Computed values

crystal & space group & functional & remark & bulk modulus [GPa] \\
\hline
Cu3RuLa4 & Pmm2, #25 & PET-OMAD-S (machine-learned potential) & doubtful: it relaxed to a cell whose proportions differ from the given one's by over 8% & 59 \\
Hf2NbC3 & P-3m1 & DFT (PBEsol) & - & 273 \\
Hf2Co6B & Fm-3m & DFT (PBEsol) & - & 218 \\
Ru2BaO8 & C2/m, #12 & DFT (PBEsol) & - & 27 \\
Mg5Sb & Cmmm, #65 & MACE-MPA-0 (machine-learned potential) & - & 46 \\
IrCo2 & P-6m2 & DFT (r2SCAN) & not the ground state; doubtful & 261 \\
Al3InSc4N8 & R3m, #160 & DFT (PBEsol) & - & 222 \\
MoSeTe & Imm2 & rVV10 & - & 43 \\
Y3Sc2AlN6 & C2/m & DFT (PBEsol) & - & 189 \\
Ga2PtLa & Cmcm, #63 & MACE-MPA-0 (machine-learned potential) & - & 80 \\
TaCs2Cl4I2 & I4/mmm, #139 & DFT (r2SCAN) & - & 11 \\
FeCo2Pt & P4mm & DFT (PBEsol) & - & 235 \\
ScInS2 & R-3m & PET-OMAD-S (machine-learned potential) & - & 52 \\
SnCaSe2 & P4/mmm, #123 & PET-MAD-S 1.6+D3(BJ) (machine-learned potential) & - & 55 \\
Ga2Pt2ScSr & P-3m1, #164 & DFT (PBEsol) & - & 87 \\
AuCu2Ag5 & Pmm2, #25 & EAM (force field) & - & 115 \\
Cd4Mg2SeS4Te & Cm, #8 & PET-OMAD-S (machine-learned potential) & - & 52 \\
Y3AsS2 & Immm, #71 & DFT (PBEsol) & - & 95 \\
SnNi3Pt4 & I4/mmm, #139 & DFT (PBEsol) & - & 234 \\
aluminium vanadate & F-43m, #216 & DFT (PBEsol) & - & 100 \\
Al2CuRu & Fm-3m, #225 & MACE-MPA-0 (machine-learned potential) & - & 187 \\
InNb3 & P4/mmm, #123 & DFT (r2SCAN) & - & 149 \\
ZrSrPI & R3m, #160 & PET-OMat-S (machine-learned potential) & - & 44 \\
Y5ScP2As3Sb & Cm & DFT (PBEsol) & - & 82 \\
ScNi2Pt2Au & Imm2 & MACE-MPA-0 (machine-learned potential) & - & 163 \\
Sn2InPdBa & I4mm, #107 & DFT (PBEsol) & - & 62 \\
Cu3VSeS3 & R3m & MACE-MPA-0+D3(BJ) (machine-learned potential) & - & 50 \\
Ga4MgSr & P6/mmm, #191 & SevenNet-0 (machine-learned potential) & - & 37 \\
SnInAu & F-43m, #216 & DFT (LDA) & - & 85 \\
Bi4Sb2S2Te7 & P1, #1 & PET-OMat-S+D3(BJ) (machine-learned potential) & - & 37 \\
InZr2Mg & I4/mmm, #139 & DFT (PBEsol) & - & 88 \\
ilmenite-type ZnTiO3 & R-3 & DFT (PBEsol) & - & 191 \\